1. N1 Ti1 Zr2 (Immm), (100) face, 9.9 Å slab: BEEF-vdW average DOS within approximately ±0.2 eV of the Fermi level 0.939 states/eV per atom
2. Cu1 Nb1 Sn1 (Pnma), (010) face, 3.9 Å slab: r2SCAN+D3(BJ)-ATM average DOS within approximately ±0.2 eV of the Fermi level 0.630 states/eV per atom
3. La2InGe (Amm2), (110) surface, 9.4 Å film: PBEsol average DOS within approximately ±0.2 eV of the Fermi level 0.945 states/eV per atom
4. Co5 Se8 (F-43m), (001) face, 9.7 Å slab: r2SCAN average DOS within approximately ±0.2 eV of the Fermi level 0.527 states/eV per atom
5. FePd2Ni5 (I4/mmm), (100) surface, 7.3 Å film: PBEsol average DOS within approximately ±0.2 eV of the Fermi level 1.169 states/eV per atom, spin polarization near E_F -65.46 %, largest on-site spin moment 3.004 μ_B
6. AgZnGa, (11-20) film, about 9 Å thick, with Au for the outermost Ag: r2SCAN (remark: doubtful) average DOS within approximately ±0.2 eV of the Fermi level 0.272 states/eV per atom
7. Al3 Ga2 Pt1 Sc3 (P-62m), (10-10) face, 11.5 Å slab: v2-sregTM average DOS within approximately ±0.2 eV of the Fermi level 0.622 states/eV per atom
8. TiMoVO6 (P42nm), (100) surface, 4.7 Å film: r2SCAN average DOS within approximately ±0.2 eV of the Fermi level 0.567 states/eV per atom
9. In2 Rh2 Sn1 (P-3m1), (10-10) face, 3.8 Å slab: r2SCAN (remark: doubtful) average DOS within approximately ±0.2 eV of the Fermi level 0.676 states/eV per atom
10. Al2 Ge1 La2 (Cmcm): r2SCAN average DOS within approximately ±0.2 eV of the Fermi level 0.703 states/eV per atom
11. Hf2 S1 (P63/mmc), (10-11) face, 5.6 Å slab: PBEsol average DOS within approximately ±0.2 eV of the Fermi level 0.887 states/eV per atom
12. Ga2 N1 Y4 (I4/mmm), (001) face, 14.8 Å slab: r2SCAN average DOS within approximately ±0.2 eV of the Fermi level 0.496 states/eV per atom
13. L21 YAu2In: PBEsol average DOS within approximately ±0.2 eV of the Fermi level 0.409 states/eV per atom, average electron speed at the Fermi level 8.591 10⁵ m/s
14. Co3 Ru1 (P-6m2), (11-20) face, 3.8 Å slab: PBEsol+SOC average DOS within approximately ±0.2 eV of the Fermi level 1.309 states/eV per atom, largest on-site spin moment 1.830 μ_B, maximum absolute site-resolved orbital moment m_orb 0.101 μ_B
15. RhIr2Te6 (C2/m), (100) surface, 10.0 Å film: PBEsol average DOS within approximately ±0.2 eV of the Fermi level 0.482 states/eV per atom
16. Y3Pd2Sn3 (P-62m): optB88-vdW average DOS within approximately ±0.2 eV of the Fermi level 0.533 states/eV per atom